Calculated properties

trigonal CaRhIrO6 in P-31c by r²SCAN → energy offset ΔE to the next same-spin valence band 0.00 eV
monoclinic Na3Y2MoO6 in C2/m by r2SCAN+U → energy offset ΔE to the next same-spin valence band 0.00 eV
monoclinic CuCr2(P2O7)2 in P21/c by r2SCAN+U → energy offset ΔE to the next same-spin valence band 0.00 eV
rhombohedral Na2FeReO6 in R-3 by r2SCAN+U → energy offset ΔE to the next same-spin valence band 0.00 eV
triclinic CuI2Br4 in P1 by r2SCAN+rVV10 → energy offset ΔE to the next same-spin valence band 0.26 eV
Cs4U3Si4O17 in Cm by r2SCAN+U → energy offset ΔE to the next same-spin valence band 0.28 eV, energy separation between the spin-up and spin-down valence-band maxima 2.31 eV
orthorhombic Sr2MnAs2 in Ibam by r2SCAN+rVV10 → energy offset ΔE to the next same-spin valence band 0.01 eV
triclinic CsVSe2S in P-1 by r2SCAN+rVV10 → energy offset ΔE to the next same-spin valence band 0.43 eV
monoclinic NaTl3Pu2Se6 in C2/m by r2SCAN+rVV10 → energy offset ΔE to the next same-spin valence band 0.07 eV
trigonal MnPdTeO6 in P-31c by r2SCAN+U → energy offset ΔE to the next same-spin valence band 0.00 eV
triclinic Ni2FeGeO6 in P1 by r2SCAN+U → energy offset ΔE to the next same-spin valence band 0.15 eV
orthorhombic NaAgPuSe3 in Cmcm by r2SCAN+rVV10 → energy offset ΔE to the next same-spin valence band 0.17 eV